Simulation summary

When Ga_{Mg} in AlB2-type MgB2 [P6/mmm] (1 in 8) is calculated with DFT-PBE, the energy of substitution is 1.29 eV.
We ran DFT-PBE on Sb_{Ge} (site 2 of 2) in ordered Hf0.5Zr0.5GeO4 [C2] (1 in 4) (remark: doubtful: it includes the strain energy of another functional's geometry) and found that its energy of substitution is 2.38 eV.
When Al_{Ge} (site 6 of 6) in ordered Sn0.4Ge0.6 [Cm] (1 in 18) is calculated with DFT-r2SCAN (remark: doubtful: it includes the strain energy of another functional's geometry), the energy of substitution is 0.21 eV.
When As_{Sb} (next to 2 Se and 4 Te) in BiSb3Se3Te3 [P1] (1 in 9) is calculated with PBEsol+D3 (remark: doubtful: it includes the strain energy of another functional's geometry), the energy of substitution is 0.49 eV.
When Cd substituting for Cu in AgCuS [Cmcm] (1 in 8) is calculated with DFT-PBE, the energy of substitution is 0.78 eV.
When Be_{Ga} in GaAs (1 in 27) is calculated with DFT-PBE (remark: doubtful), the energy of substitution is 0.65 eV.
When P_{Te} in ordered WSe1.5Te0.5 [P3m1] (1 in 4) is calculated with DFT-PBE (remark: doubtful: it includes the strain energy of another functional's geometry), the energy of substitution is 0.00 eV.
We ran r²SCAN+SOC on As_{Si} (site 1 of 3) in ordered PtNi3Ge0.5Si1.5 [Pm] (1 in 6) (remark: doubtful: it includes the strain energy of another functional's geometry) and found that its energy of substitution is 1.16 eV.
We ran DFT-PBEsol on Ga_{Si} (site 5 of 5) in ordered TiSi0.875Ge0.125 [P2/m] (1 in 14) and found that its energy of substitution is 0.23 eV.
When In_{Si} (10-fold site) in CoNiSi4 [R-3m] (1 in 16) is calculated with DFT (LDA), the energy of substitution is 1.88 eV.
We ran DFT-PBEsol on Pd_{Rh} in C16 Zr2Rh (1 in 8) and found that its energy of substitution is 0.20 eV.
We ran PET-OMAD-S (machine-learned potential) on In_{Ge} in ordered Ge0.2Si0.8C [I-4] (1 in 4) and found that its energy of substitution is 2.27 eV.
We ran PET-MAD-S 1.6 (machine-learned potential) on Cl substituting for S in NiS [P-3m1] (1 in 18) and found that its energy of substitution is 0.22 eV.
When P_{C} in TiC [P63/mmc] (1 in 16) is calculated with DFT (LDA) (remark: doubtful: it includes the strain energy of another functional's geometry), the energy of substitution is 0.51 eV.
When Mo_{Zr} in ordered Hf0.75Zr0.25N [P4/mmm] (1 in 4) is calculated with DFT-r2SCAN, the energy of substitution is 3.08 eV.
We ran DFT-PBE on P_{O} (4-fold site) in AgCu7O4 [P2/m] (1 in 8) (remark: doubtful: it includes the strain energy of another functional's geometry) and found that its energy of substitution is 1.83 eV.
When P substituting for Ge in Sn7Ge [P-43m] (1 in 4) is calculated with DFT-PBE, the energy of substitution is 0.34 eV.
We ran DFT-PBEsol on As_{C} (next to 4 Si) in WSiC2 [P3m1] (under -0.5% of biaxial strain in the (0001) plane (on the ordered crystal's own axes), 1 in 16) and found that its energy of substitution is 2.24 eV.
We ran MACE-MPA-0 (machine-learned potential) on Cd substituting for Sc in YScGaN3 [P3m1] (1 in 4) and found that its energy of substitution is 5.37 eV.
When F_{O} in Na2SO4-V (1 in 16) is calculated with PW91 (remark: doubtful: it includes the strain energy of another functional's geometry), the energy of substitution is 0.87 eV.
When N_{O} (next to 3 Mg and 3 Zn) in ordered Mg0.75Zn0.25O [R-3m] (1 in 16) is calculated with DFT-PBEsol, the energy of substitution is 5.04 eV.
We ran DFT (LDA) on Pb_{Al} (site 4 of 4) in GaAl2N3 [Cm] (1 in 12) (remark: doubtful: it includes the strain energy of another functional's geometry) and found that its energy of substitution is 6.48 eV.
We ran DFT (LDA) on Zn_{Mn} (site 3 of 3) in La2Mn3AuSi4 [C222] (1 in 9) and found that its energy of substitution is 0.03 eV.
We ran DFT-PBEsol on Sn_{Ti} in La2TiBiO6 [R3] (1 in 4) and found that its energy of substitution is 4.58 eV.